Computed values

amorphous mixed oxide of indium, gallium and zinc in the atomic proportions 2:1:2, Zn atom (bonded to 4 O; 2.69 Å from the defect) at an O vacancy holding two H (charge +2; as one H on metal and a hydroxyl; the missing O was bonded to 2 In and 2 Zn; nearest metals In at 2.2 Å, In at 2.6 Å, Zn at 2.7 Å, Zn at 3.0 Å and In at 3.8 Å); LAK on r2SCAN geometries (remark: such values missed their lab check; a learned potential made the glass; the structure isn't a minimum in HSE06; the sign means little, as η is near 1); ⁶⁷Zn quadrupolar coupling constant C_Q: -37.0 MHz
amorphous InGaZnO4 of low density (4.75 g/cm³), Zn atom (bonded to 4 O; 2.48 Å from the defect) at interstitial H (charge -1; as a hydroxyl; nearest metals Zn at 2.5 Å, In at 2.9 Å, Ga at 3.3 Å, Ga at 3.4 Å and Zn at 3.6 Å); HSE06 on r2SCAN geometries (remark: such values missed their lab check; a learned potential made the glass; it may ionize in a larger cell; metals trap two of the electrons, and in HSE06 such forms are almost never as stable as charge +1; the sign means little, as η is near 1); ⁶⁷Zn quadrupolar coupling constant C_Q: 20.1 MHz
amorphous indium-zinc oxide (1:3 In:Zn), Zn atom (bonded to 4 O; 3.19 Å from the defect) at interstitial H (charge +1; as a hydroxyl; nearest metals Zn at 2.3 Å, In at 2.7 Å, Zn at 2.7 Å, Zn at 2.8 Å and In at 2.8 Å); LAK on r2SCAN geometries (remark: such values missed their lab check; a learned potential made the glass); ⁶⁷Zn quadrupolar coupling constant C_Q: 35.8 MHz
amorphous mixed oxide of indium, gallium and zinc in the atomic proportions 1:3:2, Zn atom (bonded to 4 O; 3.77 Å from the defect) at an O vacancy holding one H (charge -1; as H on metal; the missing O was bonded to 2 In and 1 Ga; nearest metals Ga at 1.8 Å, In at 1.8 Å, In at 2.0 Å, Ga at 3.2 Å and Ga at 3.2 Å); LAK on r2SCAN geometries (remark: such values missed their lab check; a learned potential made the glass; it may ionize in a larger cell; metals trap two of the electrons, and in HSE06 such forms are almost never as stable as charge +1); ⁶⁷Zn quadrupolar coupling constant C_Q: 21.5 MHz
amorphous mixed oxide of indium, gallium and zinc in the atomic proportions 2:1:1, Zn atom (bonded to 4 O; 3.56 Å from the defect) at an O vacancy (charge +2; the missing O was bonded to 2 In and 2 Ga; nearest metals In at 2.2 Å, In at 2.5 Å, Ga at 2.5 Å, Ga at 2.6 Å and In at 3.0 Å); LAK on r2SCAN geometries (remark: such values missed their lab check; a learned potential made the glass; includes a lasting rearrangement of the glass); ⁶⁷Zn quadrupolar coupling constant C_Q: 14.5 MHz
amorphous mixed oxide of indium, gallium and zinc in the atomic proportions 2:2:1, Zn atom (bonded to 4 O at 1.88 to 2.01 Å), defect-free, melt-quenched sample 6; r2SCAN meta-GGA (remark: such values missed their lab check; a learned potential made the glass); ⁶⁷Zn quadrupolar coupling constant C_Q: 13.4 MHz; quadrupolar asymmetry: 0.53
amorphous mixed oxide of indium, gallium and zinc in the atomic proportions 1:1:2, Zn atom (bonded to 4 O; 3.88 Å from the defect) at an O vacancy holding one H (charge -1; as H on metal; the missing O was bonded to 1 Ga and 2 Zn; nearest metals Zn at 1.6 Å, Zn at 1.9 Å, Ga at 2.0 Å, Zn at 2.9 Å and Ga at 3.3 Å); HSE06 on r2SCAN geometries (remark: such values missed their lab check; a learned potential made the glass; it may ionize in a larger cell; metals trap two of the electrons, and in HSE06 such forms are almost never as stable as charge +1); ⁶⁷Zn quadrupolar coupling constant C_Q: -13.5 MHz
amorphous mixed oxide of indium, gallium and zinc in the atomic proportions 2:1:3, Zn atom (bonded to 5 O; 3.02 Å from the defect) at an O vacancy holding one H (charge +1; as H on metal; the missing O was bonded to 1 In and 2 Zn; nearest metals Zn at 2.0 Å, Zn at 2.2 Å, In at 2.5 Å, Zn at 3.0 Å and In at 3.1 Å); r2SCAN meta-GGA (remark: such values missed their lab check; a learned potential made the glass); ⁶⁷Zn quadrupolar coupling constant C_Q: -20.8 MHz; quadrupolar asymmetry: 0.73
amorphous indium-zinc oxide (1:2 In:Zn), Zn atom (bonded to 4 O at 1.93 to 2.11 Å), defect-free, melt-quenched sample 2; r2SCAN meta-GGA (remark: such values missed their lab check; a learned potential made the glass); ⁶⁷Zn quadrupolar coupling constant C_Q: 16.4 MHz; quadrupolar asymmetry: 0.19
amorphous mixed oxide of indium, gallium and zinc in the atomic proportions 5:1:6, Zn atom (bonded to 3 O; to 4 O without the defect; 3.43 Å from the defect) at interstitial H (charge -1; as a hydroxyl; nearest metals Zn at 2.4 Å, Ga at 2.5 Å, Zn at 2.6 Å, In at 2.8 Å and In at 3.0 Å); LAK on r2SCAN geometries (remark: such values missed their lab check; a learned potential made the glass; it may ionize in a larger cell; metals trap two of the electrons, and in HSE06 such forms are almost never as stable as charge +1); ⁶⁷Zn quadrupolar coupling constant C_Q: 17.6 MHz
amorphous mixed oxide of indium, gallium and zinc in the atomic proportions 1:3:6, Zn atom (bonded to 3 O; to 4 O without the defect; 2.36 Å from the defect) at an O vacancy holding one H (charge -1; as H on metal; the missing O was bonded to 1 In, 1 Ga and 1 Zn; nearest metals Ga at 2.1 Å, Zn at 2.3 Å, Zn at 3.1 Å, In at 3.4 Å and Zn at 3.5 Å); LAK on r2SCAN geometries (remark: such values missed their lab check; a learned potential made the glass; it may ionize in a larger cell; metals trap two of the electrons, and in HSE06 such forms are almost never as stable as charge +1); ⁶⁷Zn quadrupolar coupling constant C_Q: 49.2 MHz
amorphous In-Ga-Zn oxide (In:Ga:Zn = 1:1:4), Zn atom (neighbours O at 1.91 and 1.93 Å; H at 1.64 Å; nearest metal Zn at 2.57 Å; 1.64 Å from the defect) at an O vacancy holding one H (charge -1; as H on metal; the missing O was bonded to 4 Zn; nearest metals Zn at 1.1 Å, Zn at 1.6 Å, Zn at 2.2 Å, Zn at 3.2 Å and Zn at 3.3 Å); r2SCAN meta-GGA (remark: such values missed their lab check; a learned potential made the glass; metals trap two of the electrons, and in HSE06 such forms are almost never as stable as charge +1; includes a lasting rearrangement of the glass); ⁶⁷Zn quadrupolar coupling constant C_Q: 33.2 MHz; quadrupolar asymmetry: 0.06
amorphous In-Zn oxide (In:Zn = 2:1), Zn atom (bonded to 4 O; 3.26 Å from the defect) at an O vacancy (charge +2; the missing O was bonded to 3 In; nearest metals In at 2.2 Å, In at 2.4 Å, In at 2.6 Å, In at 3.2 Å and Zn at 3.3 Å); LAK on r2SCAN geometries (remark: such values missed their lab check; a learned potential made the glass); ⁶⁷Zn quadrupolar coupling constant C_Q: 10.2 MHz
amorphous mixed oxide of indium, gallium and zinc in the atomic proportions 1:2:1, Zn atom (bonded to 4 O; 3.05 Å from the defect) at an O vacancy holding one H (charge -1; as H on metal; the missing O was bonded to 3 Ga; nearest metals In at 1.6 Å, Zn at 1.7 Å, In at 2.6 Å, Ga at 2.7 Å and Zn at 3.9 Å); LAK on r2SCAN geometries (remark: such values missed their lab check; a learned potential made the glass; metals trap two of the electrons, and in HSE06 such forms are almost never as stable as charge +1); ⁶⁷Zn quadrupolar coupling constant C_Q: 28.8 MHz
amorphous Ga-Zn oxide (Ga:Zn = 1:5), Zn atom (bonded to 4 O at 1.93 to 2.07 Å), defect-free, quenched sample 1; LAK on r2SCAN geometries (remark: such values missed their lab check; a learned potential made the glass); ⁶⁷Zn quadrupolar coupling constant C_Q: 13.5 MHz
amorphous Ga-Zn oxide (Ga:Zn = 5:1), Zn atom (bonded to 4 O; 3.17 Å from the defect) at an O vacancy holding one H (charge +1; as H on metal; the missing O was bonded to 3 Ga; nearest metals Ga at 1.7 Å, Ga at 1.8 Å, Ga at 2.2 Å, Ga at 3.5 Å and Ga at 3.5 Å); LAK on r2SCAN geometries (remark: such values missed their lab check; a learned potential made the glass); ⁶⁷Zn quadrupolar coupling constant C_Q: 44.7 MHz
amorphous gallium-zinc oxide (1:2 Ga:Zn), Zn atom (bonded to 4 O; 3.49 Å from the defect) at an O vacancy (charge 0; the missing O was bonded to 2 Ga and 1 Zn; nearest metals Ga at 1.6 Å, Ga at 1.6 Å, Zn at 2.9 Å, Zn at 3.4 Å and Zn at 3.4 Å); HSE06 on r2SCAN geometries (remark: such values missed their lab check; a learned potential made the glass; includes a lasting rearrangement of the glass); ⁶⁷Zn quadrupolar coupling constant C_Q: -20.9 MHz
amorphous mixed oxide of indium, gallium and zinc in the atomic proportions 5:1:3, Zn atom (bonded to 4 O; 3.88 Å from the defect) at an O vacancy (charge +2; the missing O was bonded to 3 In and 1 Ga; nearest metals In at 2.3 Å, In at 2.3 Å, Ga at 2.5 Å, In at 2.6 Å and In at 3.4 Å); LAK on r2SCAN geometries (remark: such values missed their lab check; a learned potential made the glass; the sign means little, as η is near 1); ⁶⁷Zn quadrupolar coupling constant C_Q: -12.3 MHz
amorphous gallium-zinc oxide (2:1 Ga:Zn), Zn atom (bonded to 4 O; 3.72 Å from the defect) at an O vacancy holding one H (charge -1; as H on metal; the missing O was bonded to 2 Ga and 2 Zn; nearest metals Ga at 1.1 Å, Ga at 1.7 Å, Zn at 2.5 Å, Ga at 3.2 Å and Zn at 3.4 Å); r2SCAN meta-GGA (remark: such values missed their lab check; a learned potential made the glass; metals trap two of the electrons, and in HSE06 such forms are almost never as stable as charge +1; includes a lasting rearrangement of the glass); ⁶⁷Zn quadrupolar coupling constant C_Q: -24.1 MHz; quadrupolar asymmetry: 0.63
amorphous gallium-zinc oxide (1:1 Ga:Zn), Zn atom (bonded to 4 O at 1.85 to 2.04 Å), defect-free, melt-quenched sample 1; LAK on r2SCAN geometries (remark: such values missed their lab check; a learned potential made the glass); ⁶⁷Zn quadrupolar coupling constant C_Q: -20.4 MHz
amorphous mixed oxide of indium, gallium and zinc in the atomic proportions 3:1:2, Zn atom (bonded to 4 O at 1.91 to 2.06 Å), defect-free, melt-quenched sample 2; HSE06 on r2SCAN geometries (remark: such values missed their lab check; a learned potential made the glass); ⁶⁷Zn quadrupolar coupling constant C_Q: 25.8 MHz
amorphous mixed oxide of indium, gallium and zinc in the atomic proportions 10:1:1, Zn atom (bonded to 4 O at 1.98 to 2.15 Å), defect-free, melt-quenched sample 1; HSE06 on r2SCAN geometries (remark: such values missed their lab check; a learned potential made the glass); ⁶⁷Zn quadrupolar coupling constant C_Q: 24.8 MHz
amorphous In-Zn oxide (In:Zn = 1:5), Zn atom (bonded to 3 O and 1 H; to 4 O without the defect; 1.73 Å from the defect) at an O vacancy holding one H (charge -1; as H on metal; the missing O was bonded to 1 In and 3 Zn; nearest metals Zn at 1.8 Å, Zn at 2.2 Å, In at 2.3 Å, Zn at 2.5 Å and Zn at 3.1 Å); r2SCAN meta-GGA (remark: such values missed their lab check; a learned potential made the glass; it may ionize in a larger cell; metals trap two of the electrons, and in HSE06 such forms are almost never as stable as charge +1); ⁶⁷Zn quadrupolar coupling constant C_Q: -20.7 MHz; quadrupolar asymmetry: 0.88